orthorhombic (Pca2_1) Hf$_{0.5}$Zr$_{0.5}$O$_2$(111) ferroelectric capacitor with Ru(0001) electrodes at zero bias, 6 cation planes thick, ordered alloy, hcp Ru strained to fit the film, abrupt single-domain model, polarization counted from cubic fluorite, with Nb in place of the metal of the electrode's first plane at its top interface | PBEsol on r²SCAN+rVV10 geometries (remark: not checked against measurements) | change in mean electron barrier of both interfaces on polarization reversal (P$_{up}$ − P$_{down}$): 0.00 eV | energy of the up-polarized state relative to the down-polarized state: 0.19 J/m²
shorted FeCAP made of (001)-oriented Pca21 ZrO$_2$ and (111)-oriented, titanium-terminated TiN electrodes, 8 cation planes thick, rock-salt TiN strained to fit the film, abrupt single-domain model, polarization counted from cubic fluorite, with 1/2 N added for each outermost cation at its top interface | PBEsol on r²SCAN+rVV10 geometries (remark: not checked against measurements; a band edge is near the Fermi level in r2SCAN+rVV10, so carriers may spill into the film; electrons in the film probably pin an interface's barrier) | change in mean electron barrier of both interfaces on polarization reversal (P$_{up}$ − P$_{down}$): 0.08 eV
RuAl(110)/Pca2_1-Hf$_{0.5}$Zr$_{0.5}$O$_2$(001)/RuAl(110) heterostructure under short-circuit boundary conditions, 8 cation planes thick, ordered alloy, CsCl-type RuAl strained to fit the film, abrupt single-domain model, polarization counted from cubic fluorite, with 1/2 N added for each outermost cation at its top interface | LDA on r²SCAN+rVV10 geometries (remark: not checked against measurements) | change in mean electron barrier of both interfaces on polarization reversal (P$_{up}$ − P$_{down}$): -0.20 eV | energy of the up-polarized state relative to the down-polarized state: -0.33 J/m²
shorted FeCAP made of (001)-oriented Pca21 Hf$_{0.5}$Zr$_{0.5}$O$_2$ and (111)-oriented, titanium-terminated TiN electrodes, 8 cation planes thick, ordered alloy, rock-salt TiN strained to fit the film, abrupt single-domain model, polarization counted from cubic fluorite, with Zr in place of all the outermost cations at its top interface | PBEsol on r²SCAN+rVV10 geometries (remark: not checked against measurements; electrons in the film probably pin an interface's barrier) | change in mean electron barrier of both interfaces on polarization reversal (P$_{up}$ − P$_{down}$): -0.06 eV
shorted FeCAP made of (001)-oriented Pca21 Hf$_{0.5}$Zr$_{0.5}$O$_2$ and (100)-oriented, oxygen-terminated RuO$_2$ electrodes, 8 cation planes thick, ordered alloy, rutile RuO2 strained to fit the film, abrupt single-domain model, polarization counted from cubic fluorite, with 1/2 N added for each outermost cation at its top interface | PBEsol on r²SCAN+rVV10 geometries (remark: not checked against measurements; sensitive to spin) | change in mean electron barrier of both interfaces on polarization reversal (P$_{up}$ − P$_{down}$): 0.73 eV